First-principles data

Formula	System	Functional	Remark	Core-level O 1s binding energy (from the vacuum level of the adsorbate-free surface, calibrated to one measured line) [eV]	Core-level O 1s binding-energy shift (relative to the substrate's own line) [eV]
α-cristobalite SiO2(101) surface with 4.9 single silanol groups per nm²	surface O atom (bonded to Si, and to Ni of the adsorbate; accepting an H bond from O; level with the adsorbate-free surface's top heavy atom) beside the adsorbed product of the step O-H* + Ni(iPr-amd)2 → O-Ni(iPr-amd)* + HiPr-amd (iPr-amd = N,N'-diisopropylacetamidinato), areal coverage of 0.61 per square nanometer	HSE06 ΔSCF on r²SCAN+rVV10 geometries	its lab check passed, but had no case like this; the product may have lower forms	536.23	-1.72
amorphous Al2O3 with 7.2 OH groups/nm²	surface O atom (bonded to Al, and to Hf of the adsorbate; level with the adsorbate-free surface's top heavy atom) beside reacted Hf(NEt2)4 (turned into C16H41HfN4 (with H from the slab, on O)), areal coverage of 0.45 per square nanometer	HSE06 ΔSCF on r²SCAN+rVV10 geometries	its lab check passed, but had no case like this; one small patch, and a learned potential made the glass; the surface is metastable, as it has a lower form; other products may be lower	534.53	-1.46